DFT results

Formula, Space group, Case, Functional, Remark, Average Fermi velocity [×10⁵ m/s]
Ti6Si2B, P-62m, after r2SCAN structural relaxation, DFT-HSE06, -, 4.18
ThCr2Si2-type BaRh2As2, -, after r2SCAN structural relaxation, LAK, -, 5.03
LuNiSi2, Cmcm, "r2SCAN structure, axes a < c < b", r2SCAN + SOC, -, 7.01
Pd5ZnP, P4/mmm, after r2SCAN structural relaxation, DFT-HSE06, -, 8.08
TiPdGe, P-62m, after r2SCAN structural relaxation, DFT-r2SCAN, -, 2.44
ZrB12, Fm-3m, after r2SCAN structural relaxation, DFT-HSE06, -, 13.0
IrIn3, Pnma, "structure optimized with r2SCAN, axes chosen so that b > a > c", DFT-HSE06, -, 6.58
B2 RuGa, -, after r2SCAN structural relaxation, LAK, -, 6.95
FeB-type TiB, -, "crystal structure from r²SCAN, cell edges b, c, a in order of increasing length", DFT-PBEsol, -, 3.96
Cu3Al, Pmmn, r2SCAN-optimized geometry with lattice parameters a < c < b, DFT-HSE06, -, 12.7
Zr5Pb3Si, P63/mcm, after r2SCAN structural relaxation, DFT-PBEsol, -, 3.18
CrB-type HfAl, -, r2SCAN-optimized geometry with lattice parameters a < c < b, DFT-r2SCAN, -, 5.99
Ba3Al2Sn2, Immm, "r2SCAN-relaxed structure, a < b < c", LAK, -, 4.02
L21 Pd2ZrAl, -, after r2SCAN structural relaxation, r2SCAN + SOC, the lattice has imaginary phonons at 295 K in one or more functionals, 4.83
NbRu, P4/mmm, after r2SCAN structural relaxation, LAK, the lattice has imaginary phonons at 295 K in one or more functionals, 5.72
K2Ni12As7, P-6, after r2SCAN structural relaxation, DFT-PBEsol, -, 2.56
Li2AgGe, R-3m, after r2SCAN structural relaxation, r2SCAN + SOC, -, 9.26
SrPt2Cd4, P42/mnm, r2SCAN structure, DFT-PBEsol, -, 8.56
orthorhombic CuSe, -, "r2SCAN-relaxed structure, a < b < c", r2SCAN + SOC, -, 5.14
Ca2InN, Cmcm, "r2SCAN structure, axes a < c < b", LAK, -, 5.28
Lu2Ni2Al, Immm, "r2SCAN-relaxed structure, a < b < c", r2SCAN + SOC, -, 5.12
SrCu2Sn2, C2/m, "r2SCAN structure, axes b < c < a", LAK, -, 7.94
SrRu2As2, I4/mmm, after r2SCAN structural relaxation, DFT-HSE06, -, 6.89
CsCl-type RhZn, -, after r2SCAN structural relaxation, r2SCAN + SOC, -, 7.74